Task: estimate the RPBE//rev-vdW-DF2 result for the reaction CH2CHCH2* → CH2CCH2* + H* on Ru(0001) (remark: not checked against measurements).
Answer: reaction energy with each species adsorbed separately -0.14 eV

Q: What does CCSD(T)//PBE0-D3(BJ) give for the gas-phase reaction Te(OEt)2 + H2O → Te(OH)(OEt) + EtOH (remark: not checked against measurements)?
A: The 298 K reaction enthalpy is 15.8 kJ/mol.

Task: estimate the HSE06 on r2SCAN+rVV10 geometries result for antipolar orthorhombic (Pbca) HfO2 with Ce on 12.5% of the cation sites, with the dopants filling adjacent cation planes in turn, normal to the polar phase's a axis (relaxed lattice, Hf28Ce4O64 simulation cell) (remark: not checked against measurements).
Answer: energy relative to the polar o-phase (Pca2_1) -7.8 meV per formula unit

Q: What does r2SCAN+rVV10 give for a pseudomorphic Cu film on Ni(111)?
A: The in-plane biaxial strain relative to the film's own bulk fcc (111) (positive = tensile) is -2.7 %.

Q: What does LAK on r2SCAN geometries give for an H atom (neighbours Ga at 1.55 Å (which has 3 O), Zn at 1.97 Å (4 O); nearest O at 2.44 and 2.79 Å) at an O vacancy holding one H (charge -1; as H on metal; the missing O was bonded to 2 Ga and 1 Zn; nearest metals Ga at 1.6 Å, Zn at 2.0 Å, In at 3.0 Å, Zn at 3.2 Å and Zn at 3.4 Å) in amorphous multicomponent oxide with In, Ga and Zn cations in a mole ratio of 1:1:2 (remark: such values missed their lab check, which had only other elements; a learned potential made the glass; it may ionize in a larger cell; metals trap two of the electrons, and in HSE06 such forms are almost never as stable as charge +1; includes a lasting rearrangement of the glass)?
A: The NQCC C_Q for ²H is 0.083 MHz and the η (EFG) is 0.10.

Q: What does harmonic transition-state theory on RPBE//rev-vdW-DF2 give for the elementary step CH2N* + * → CH2* + N* on Cu(111)?
A: The 200 °C forward rate constant, log10(k/s⁻¹) is -12.8, the 300 °C forward rate constant, log10(k/s⁻¹) is -8.4, the 400 °C forward rate constant, log10(k/s⁻¹) is -5.4 and the log10 kb (s⁻¹ per site, unit coverages) at 300 °C is 8.9.

Task: estimate the HSE06 on r2SCAN geometries result for an O atom (bonded to 4 Zn; 2.69 Å from the defect) at interstitial H (charge -1; as H on metal; nearest metals Zn at 1.7 Å, Zn at 1.7 Å, Zn at 2.6 Å, In at 3.0 Å and Zn at 3.1 Å) in In-Zn-O in the amorphous phase (In:Zn at. ratio 1:3) (remark: such values missed their lab check; a learned potential made the glass; usually not the lowest form at this charge; includes a lasting rearrangement of the glass; the sign means little, as η is near 1).
Answer: ¹⁷O quadrupole coupling C_Q (eQV_zz/h) -2.16 MHz

Task: estimate the HSE result for wurtzite Al0.67Sc0.33N with Mg on 4.17% of the cation sites and Ti on 4.17% of the cation sites (stress-free, one quasi-random Al28Sc16Ti2Mg2N48 cell).
Answer: static relative permittivity εr normal to c at constant strain 9.53 and static k value along c at fixed strain 13.61

Task: estimate the GGA-PBEsol result for interstitially dissolved C at the (114)[1-10] symmetric tilt boundary in C11b WSi2 (solute coverage of one atom per 0.82 nm²) (remark: not checked against measurements).
Answer: Rice-Wang ΔW_sep per solute, most favorable free-surface site on either side of the fracture (< 0 embrittling) -1.44 eV

Q: What does r2SCAN+rVV10 give for Mo(CO)6 adsorbed on a full inhibitor layer of methanesulfonic acid (bound by MeSO3H + NH2* → CH3SO3* + NH3; 3.4 per nm²), less one molecule per cell, on a-Si3N4 with 4.3 NH2/nm² and 4.3 NH/nm² (1.16 nm² supercell) (remark: not checked against measurements; one patch of a glass that a learned potential made; the slab has a lower form)?
A: The molecular adsorption energy (negative if bound) is -0.70 eV.

Task: estimate the r2SCAN on HSE06 geometries result for C on O's site next to a vacancy of O in monoclinic HfO2 (P21/c) (charge +1, spin 1/2, on the O site with 4 Hf at a mean 2.20 Å and the O site with 3 Hf at a mean 2.08 Å, about C1 symmetry, nucleus: Hf with 6 O at 2.05 to 2.28 Å and 1 C at 2.37 Å, 2.37 Å from the atom with the most spin) (remark: this charge is never the stable one; the isotropic part lacks core polarization).
Answer: isotropic hyperfine coupling constant of ¹⁷⁷Hf 25.0 MHz and ¹⁷⁷Hf anisotropic hyperfine parameter b (A∥ = a + 2b) 5.39 MHz

Task: estimate the HSE result for Ge-doped monoclinic ZrO2 (P21/c, 12.5% of cation sites) with the dopants successively filling adjacent cation planes perpendicular to the a axis of the polar phase (relaxed lattice, Zr28Ge4O64 simulation cell) (remark: not checked against measurements).
Answer: pseudocubic lattice parameter, shortest axis 5.103 Å, second-longest pseudocubic lattice parameter 5.128 Å and longest pseudocubic lattice parameter 5.321 Å

Task: estimate the rev-vdW-DF2 result for SiICH2CHCH2 adsorbed on the Co/Si termination of CoSi(100).
Answer: net Bader charge of the adsorbate -0.07 e, adsorption-induced work function change at a coverage of one adsorbate per 1.17 nm² -0.37 eV and highest adsorbate normal-mode frequency (harmonic approximation) 3077 cm^-1

Q: What does LAK on r2SCAN geometries give for an In atom (with a share of the trapped electrons; neighbours O at 2.21, 2.24 and 2.26 Å; nearest metal Zn at 2.76 Å; 3.15 Å from the defect) at interstitial H (charge -1; as a hydroxyl; nearest metals In at 2.6 Å, Zn at 2.7 Å, In at 2.7 Å, Ga at 3.0 Å and Ga at 3.1 Å) in amorphous InGaZnO4 with a low mass density of 4.75 g cm⁻³ (remark: such values missed their lab check, which had only other elements; a learned potential made the glass; metals trap two of the electrons, and in HSE06 such forms are almost never as stable as charge +1)?
A: The nuclear quadrupole interaction constant C_Q(¹¹⁵In) is -372 MHz and the η (EFG) is 0.77.

Q: What does transition-state theory on HSE06-D3(BJ)//r2SCAN+rVV10 give for the etch step Cl2(g) → Cl (held as an anion, near the surface but with no covalent bond to it) + Cl (on the site's own Si and its neighbour Si), with the surface's Si-Si parted (the first reaction of Cl2 near the Si-Si back bond of (*Si)2(*SiCl)SiCl) on Si(100)-(2×1), with one Cl on each dimer atom (1.18 nm² cell) (remark: r2SCAN+rVV10 missed its lab check on barriers; another bond may react more easily)?
A: The log10 of the rate in s⁻¹ at which a free site reacts over the barrier with the gas at 1 Torr, 25 °C is -8.3, the log10 of the rate in s⁻¹ at which a free site reacts over the barrier with the gas at 1 Torr, 250 °C is -3.7, the log10 of the rate in s⁻¹ at which a free site reacts over the barrier with the gas at 1 Torr, 600 °C is -1.1, the log10 k_ads→TS (s⁻¹) at 25 °C, adsorbed state as reactant is -1.7 and the log10 k_ads→TS (s⁻¹) at 250 °C, adsorbed state as reactant is 4.0.

Q: What does ωB97M-V//r2SCAN+rVV10 give for EtNH2 adsorbed on Si0.5Ge0.5(100)-(2×1), with one H on each dimer atom (coverage 0.82 per nm², intact) (remark: not checked against measurements; one random arrangement of the alloy)?
A: The E_ads (negative for stable adsorption) is -0.40 eV.

Task: estimate the RPBE + harmonic transition-state theory on rescaled rev-vdW-DF2 geometries and vibrations result for inward diffusion of O at the Al/Ni-terminated NiAl(110) surface (the most weakly bound atom of an adsorbed layer of 10.0 O atoms/nm² (7 per cell), with the others left on the surface, from its most stable site on the surface to that up to 2.15 Å deep) (remark: not checked against measurements; the saddle leads to a state with another adatom moved).
Answer: lg(k/s⁻¹) at 200 °C -6.5, lg(k/s⁻¹) at 300 °C -3.1 and lg(k/s⁻¹) at 400 °C -0.7

Q: What does CCSD(T)//ωB97X-D3(BJ) give for the gas-phase dissociative ionization e⁻ + ZnMe(NMe2) → Zn(NMe2) + CH3⁺ + 2 e⁻ (remark: not checked against measurements)?
A: The minimum energy thermochemically required for the reaction at 0 K is 13.14 eV.

Task: estimate the RPBE-D3//r2SCAN+rVV10 result for RuCpEt(CO)2 adsorbed on hydroxylated monoclinic ZrO2(-111), with 4.5 bridging OH per nm² (molecular adsorbate, areal density 0.75 nm⁻²) (remark: not checked against measurements).
Answer: E_ads (negative for stable adsorption) -0.74 eV

Q: What does harmonic transition-state theory on r2SCAN+rVV10//rev-vdW-DF2 give for the reaction (CH3)3CNH2* → CH3C(CH2)(CH3)NH2* + H* on Mo(110) precovered with 3.6 PF3 per nm² (1.12 nm² cell) (remark: the same calculation in rev-vdW-DF2 missed its lab check on clean surfaces' barriers; may be too fast, as any rise to the separated fragments isn't counted)?
A: The 200 °C forward rate constant, log10(k/s⁻¹) is 7.7, the 300 °C forward rate constant, log10(k/s⁻¹) is 8.5 and the 400 °C forward rate constant, log10(k/s⁻¹) is 9.2.

Task: estimate the HSE06 + Boltzmann transport with a constant relaxation time result for the Ca-Cd-Sn compound CaCdSn (P-62m) (crystal structure from r2SCAN) (remark: the same calculation in r2SCAN missed its lab check on Hall coefficients for a constant mean free path; its Fermi surface is small, so slight doping could change this greatly; the mean Hall coefficient's sign depends on the scattering that is assumed).
Answer: ordinary low-field Hall coefficient RH for B ∥ a at 295 K (negative for electrons) 118 ×10⁻¹⁰ m³/C, ordinary part of the weak-field Hall coefficient at 295 K for H//c (RH < 0 if electron-like) 11.0 ×10⁻¹⁰ m³/C and direction-averaged ordinary low-field Hall coefficient RH at 295 K (negative for electrons) 82.6 ×10⁻¹⁰ m³/C

Q: What does RPBE on rescaled rev-vdW-DF2 geometries give for the Sb_Pt defect 4.0 Å beneath the Si-terminated (011) surface of PtSi (cell edges b₀ < a₀ < c₀) (remark: the same calculation in rev-vdW-DF2 missed its lab check on pure metals; metastable, as a structure with a displaced host atom lies lower)?
A: The energy change on replacing one platinum atom with antimony drawn from gaseous SbH3 less 3/2 H2, the removed atom going to solid platinum is 3.11 eV.

Q: What does PBE0-D3(BJ)/SMD//B3LYP-D4 with no outer waters give for the aqueous equilibrium [Fe(H2O)6]²⁺ + C3H4N2 ⇌ [Fe(C3H4N2)(H2O)5]²⁺ + H2O (ligand, in any protonation state: pyrazole) (remark: the same calculation in ωB97M-V/SMD missed its lab check; the method's mean absolute error on like measurements is 8.8 log units)?
A: The binding constant expressed as log10 K at 25 °C is 2.2.

Task: estimate the r2SCAN+rVV10 result for one Pt adatom on unsupported graphene with a tri-vacancy (adsorption site, 69-atom periodic sheet).
Answer: vacuum level on the atom's side minus Fermi level 4.53 eV

Task: estimate the RPBE-D3//r2SCAN+rVV10 result for HCl adsorbed on Ge(111), with one Cl on each top Ge atom (coverage 0.80 per nm², intact) (remark: not checked against measurements).
Answer: E_ads (negative for stable adsorption) -0.16 eV

Task: estimate the optB86b-vdW result for a bilayer of α-In2Se3-type In2S3 (fourfold side down) in AbBcA AcCbA stacking (stacking listed bottom to top, anions in uppercase) (remark: not checked against measurements; rough, as the gap is nearly or fully closed; a layer's own planes slip at some shifts, so it may keep its form only by symmetry).
Answer: electrostatic potential difference (vacuum above minus vacuum below) -2568.1 mV

Task: estimate the r2SCAN+rVV10 result for rutile TiO2 with 2 Al for Ti and 1 O vacancy in 8 formula units (lowest arrangement found, (110) film clamped to the lattice of IrO2, space group Cm, the ideal rutile cell's axes a ≤ b) (remark: not checked against measurements; undoped rutile TiO2 comes out much too soft; includes local shifts around the defects).
Answer: avg. Ti polar shift ∥ a 0.030 Å, average b-axis polar displacement of titanium atoms 0.030 Å and mean polar off-centring of titanium along the c axis 0.153 Å

Task: estimate the HSE result for silicon-doped tetragonal-phase Hf0.5Zr0.5O2 (P42/nmc), doping level 3.12% of cation sites (no applied stress, one SQS realization with cell contents Zr16Hf15SiO64) (remark: the same calculation in r2SCAN+rVV10 missed its lab check; the tetragonal cell is distorted, and is tetragonal only on average; functionals disagree widely).
Answer: mean static k value at fixed strain 30.3, smallest principal component of the clamped static dielectric tensor 18.6, intermediate principal value of the clamped static dielectric tensor 33.4 and largest principal static dielectric constant at fixed strain 38.8

Q: What does r2SCAN on HSE06 geometries give for the N_O-As_Si associate in α-quartz SiO2 (P3_221) (charge +1, spin 1/2, about C1 symmetry, nucleus: O with 2 Si at 1.60 to 1.63 Å, 2.76 Å from the atom with the most spin)?
A: The ¹⁷O nuclear quadrupole coupling e²Qq/h is -4.91 MHz and the integrated spin magnetization in the atom's Voronoi volume is 0.014 electrons.

Task: estimate the CCSD(T)//ωB97X-D3(BJ) result for the dipolar dissociation (DD) channel e⁻ + GeCl2(OH) → Cl⁻ + [GeCl(OH)]⁺ + e⁻ (gas phase) (remark: not checked against measurements).
Answer: minimum energy thermochemically required for the reaction at 0 K 8.28 eV

Task: estimate the ωB97M-V//r2SCAN+rVV10 result for the etch step *Ga + *OH + HF(g) + H2O(g) → *Ga-F + H2O(g) + H2O(g) (HF turning OH into H2O, with H2O as the proton's relay) on GaN(0001) with three OH and one H2O per four top-layer Ga atoms, one on each (1.05 nm² surface cell) (remark: not checked against measurements; the polar slab has an unscreened field; the surface is metastable, as it has a lower form).
Answer: reaction energy from the separated reactants to the separated products -0.22 eV, ΔE_rxn (separated reactants → separated products, most favourable site found) -0.31 eV, ΔE from separated reactants to adsorbed products, prior to desorption -0.83 eV and ΔE_des for both gaseous products 0.61 eV

Q: What does transition-state theory on r2SCAN+rVV10 give for the reaction O-H* + GaEt3 → O-GaEt2* + C2H6 (first ligand exchange) on hydroxylated α-Al2O3(0001), with 15.3 bridging OH per nm² (1.37 nm² cell) (remark: this method missed its lab check on barriers; a higher saddle may lie on the way; a lower path may exist)?
A: The log10 k_ads→TS (k in s⁻¹) at 100 °C is -3.9, the log10 k_ads→TS (k in s⁻¹) at 200 °C is -0.2, the log10 k_ads→TS (k in s⁻¹) at 300 °C is 2.2 and the log10 k_ads→TS (k in s⁻¹) at 400 °C is 3.9.